Calculated properties

According to RPBE//rev-vdW-DF2, cyclo[C(CH2CH3)CHCH(O)CHCH]* on Ru(10-11) (remark: the same calculation in rev-vdW-DF2 missed its lab check) has a formation energy E_f with respect to gaseous CH4, H2O and H2 of 7.92 eV. According to DD-PBE0, O_i in a-In-Ga-Zn-O (In:Ga:Zn = 3:1:1) (at a site where it rests at charge 0 as a peroxide ion, with O bonded to Zn at 1.96 Å, In at 2.22 Å, In at 2.26 Å, and O bonded to Ga at 2.03 Å, Zn at 2.05 Å, In at 2.59 Å, Fermi level at the conduction band minimum, against ½O2) (remark: a learned potential made the glass; not checked against measurements, and a related check on crystals missed; one site in one model) has a defect formation energy, q = 0 of 0.95 eV and a defect formation energy, q = -2 of -1.44 eV. At the r2SCAN+rVV10//rev-vdW-DF2 level, CC(O)CCO* on Mo(321) (remark: the same calculation in rev-vdW-DF2 missed its lab check) shows a formation energy E_f with respect to gaseous CH4, H2O and H2 of 3.80 eV. According to HSE06 (relaxed in HSE06), one N atom replacing one O atom in amorphous In-Ga-Zn oxide (In:Ga:Zn atomic ratio 1:1:2) (EF = E_CBM, chemical potentials from ½N2 and ½O2, O site with Zn–O bonds of 1.98 and 2.13 Å and In–O bonds of 2.11 and 2.21 Å before substitution) (remark: a learned potential made the glass; not checked against measurements, and a related check on crystals missed; one site in one model) has a defect formation energy, q = +1 of 5.47 eV and a defect formation energy, q = -1 of 3.66 eV. At the RPBE//rev-vdW-DF2 level, CH3N/Mo5Si3(110) (Si-terminated) (remark: the same calculation in rev-vdW-DF2 missed its lab check) shows a formation energy E_f with respect to gaseous CH4, NH3 and H2 of 0.65 eV. According to DD-PBE0, the fluorine-on-oxygen substitutional defect in Ga2O3 (amorphous) (O site originally coordinated by three Ga at 1.86, 1.86 and 1.89 Å, Fermi level at the CBM, relative to ½F2 and ½O2) (remark: a learned potential made the glass; not checked against measurements; one site in one model; may include the glass's own relaxation) has a defect formation energy, q = +1 of 1.30 eV and a defect formation energy, q = -1 of 0.18 eV. At the HSE06 (relaxed in HSE06) level, amorphous indium zinc oxide (2:1 In:Zn) with one O replaced by N (at an O site originally bonded to Zn at 1.87 Å, In at 2.04 Å, Zn at 2.05 Å, Fermi level at the conduction band minimum, against ½N2 and ½O2) (remark: a learned potential made the glass; not checked against measurements, and a related check on crystals missed; one site in one model) shows a defect formation energy, q = +1 of 4.74 eV, a defect formation energy, q = 0 of 4.46 eV and a defect formation energy, q = -1 of 4.35 eV. At the r2SCAN level, a-In-Zn-O (In:Zn = 1:3) containing an F_i defect (fluoride site at q = -1, F–Zn bond lengths 2.09, 2.10 and 2.21 Å, EF at the CBM, referenced to ½F2) (remark: a learned potential made the glass; not checked against measurements; one site in one model) shows a defect formation energy, q = -1 of -2.80 eV. At the HSE06 level, amorphous indium gallium oxide (2:1 In:Ga) with one O replaced by Cl (O site, pre-defect bonds 1.85/1.87 Å to Ga and 2.30 Å to In, EF = EC, vs. ½Cl2 and ½O2) (remark: a learned potential made the glass; not checked against measurements; one site in one model; may include the glass's own relaxation; includes a lasting rearrangement of the glass) shows a defect formation energy, q = -1 of 2.96 eV. At the r2SCAN level, the peroxide state of self-trapped holes (charge +2) in amorphous In-Ga oxide with cation ratio In:Ga = 1:2 (on atoms within a few Å of an O site at the top of the valence band, originally bonded to Ga at 1.81 Å, Ga at 1.86 Å, Fermi level at the conduction band minimum, against the perfect film) (remark: a learned potential made the glass; not checked against measurements, and a related check on crystals missed; one site in one model) shows a defect formation energy, q = +2 of 3.37 eV. According to rev-vdW-DF2, CH3NCN adsorbed on Si-terminated CoSi2(111) (remark: this method missed its lab check) has a formation energy E_f with respect to gaseous CH4, NH3 and H2 of 3.14 eV. According to rev-vdW-DF2, CCHO adsorbed on Ir(111) (remark: this method missed its lab check) has a formation energy E_f with respect to gaseous CH4, H2O and H2 of 2.62 eV.